Simulation summary

Calculations on a film, in (010) orientation, of TaRu (about 10 Å thick) with r²SCAN yield a work function of 4.05 eV.